Computed values

Q: What does rev-vdW-DF2 give for an ordered monolayer of the alcohol C8H18O (R-OH → RO* + H*, R = octyl, H* on a surface anion) on clean monoclinic HfO<sub>2</sub>(001) (1-molecule cell, 3.79 molecules/nm²) (remark: this kind of calculation missed its lab check; such changes were mostly too negative)?
A: The change in work function on coating (the step in the vacuum level, with no band bending) is -1.42 eV.

Task: estimate the optB88-vdW on rev-vdW-DF2 geometries result for an ordered monolayer of the thiol C6H6S (R-SH → RS* + ½ H2, R = phenyl) on bare Cu(111) (4.55 molecules per nm², 2 per cell) (remark: this kind of calculation missed its lab check; without the metal adatoms that real thiolates bind; such changes were mostly too negative; noisy by about 0.05 eV).
Answer: change in work function on coating -1.23 eV